First-principles data

At the r2SCAN+rVV10 with HSE06 band edges level, Re on Cd's site in wurtzite CdS [P63mc] (with chemical potentials relative to the elements of 0 eV for Re and 0 eV for Cd) (remark: not checked against measurements) shows a formation energy with Fermi level at valence band top (charge +2) of 1.38 eV, a formation energy with Fermi level at valence band top (charge +1) of 2.36 eV, a formation energy with Fermi level at valence band top (charge 0) of 4.42 eV and a formation energy with Fermi level in mid gap of 3.47 eV. According to r2SCAN+rVV10, the reaction Si-N + HCl → Si-Cl + H-N of one molecule with one Si-N bond in SiN:H (Si-rich, amorphous, H content 13 at.%, model Si$_{52}$N$_{56}$H$_{16}$) (at one 1.76 Å bond picked for a low product, with the attacked Si bonded to 1 H, 2 N and 1 Si, and the leaving N to 3 Si at angles of 119° and 125° to the bond) (remark: the glass is a bond-switching model) has a zero-point correction to the energy of the molecule beside the bond before it reacts (relative to the free gas and the empty glass) of 0.05 eV and a zero-point correction to the reaction energy (from the free gas and the empty glass) of 0.16 eV. At the RPBE//r2SCAN+rVV10 level, the reaction GeH4(g) → GeH3* + H* (dissociative adsorption) at the two atoms of one dimer (bare Si and bare Si) on otherwise H-covered 3C-SiC(001)-2×1 (1.52 nm² cell) (remark: not checked against measurements) shows an adsorption energy before reaction (negative if bound) of 0.04 eV and a reaction energy (from the separated reactants to the product) of -2.37 eV. At the binary-encounter-Bethe (BEB) theory on G0W0 levels//ωB97X-D3(BJ) level, gaseous SiHFClBr (name: bromochlorofluorosilane) (remark: not checked against measurements) shows an electron energy at the peak of the ionization cross section of 73 eV. At the harmonic transition-state theory on optB88-vdW//rev-vdW-DF2 level, the reaction SiH2SiH2* → 2 SiH2* on Si-terminated ZrSi2(021) (axes c < a < b) (remark: the same calculation in rev-vdW-DF2 missed its lab check on barriers; a much lower path may exist) shows a log10 of the forward rate constant in s⁻¹ (200 °C) of -3.9, a log10 of the forward rate constant in s⁻¹ (300 °C) of -0.9, a log10 of the forward rate constant in s⁻¹ (400 °C) of 1.2 and a log10 of the backward rate constant in s⁻¹ (300 °C, per site at unit coverages) of 2.1. According to ωB97M-V//ωB97X-D3(BJ), the gas-phase dissociation RuH(iPr-amd)(CO)2 → RuH(CO)2 + iPr-amd (iPr-amd: N,N'-diisopropylacetamidinato) (remark: not checked against measurements) has a bond dissociation energy at 0 K of 4.14 eV. According to hybrid DFT (HSE06), Al at the Si position complexed with K in an interstitial position in alpha-quartz SiO$_{2}$ (in its lowest form at each charge) (remark: the supercell may bias an open shell's anisotropy; depends on the cell's size; not checked against measurements) has a slope of the formation energy with tensile biaxial strain in the (001) plane (charge +1, Fermi level at the valence band top) of -186 meV/%, a slope of the formation energy with tensile strain under uniaxial stress along [100] (charge +1, Fermi level at the valence band top, minimum over orientations) of -122 meV/% and a slope of the formation energy with tensile strain under uniaxial stress along [100] (charge +1, Fermi level at the valence band top, maximum over orientations) of -33 meV/%. According to r2SCAN+rVV10, the ligand transfer F* + BCl3 → Cl* + BFCl2, which hands Cl to a top Zr atom (originally bonded to 5 F and 3 O; already with 1 Cl in place of as many F) on fluorinated (-111) facet of m-ZrO$_{2}$ carrying 18.0 F per square nanometre (1.33 nm² cell) (remark: this method missed its lab check on barriers; a lower path may exist; a surface atom is also pulled from its site; the starting surface has a lower form; the surface is metastable, as it has a lower form) has an activation barrier (from the adsorbed state) of 0.93 eV, a transition-state energy (relative to the separated reactants) of 0.49 eV, a reverse barrier (from the adsorbed products) of 0.59 eV and an overall barrier (largest rise from any state to a later one, desorption included) of 0.93 eV.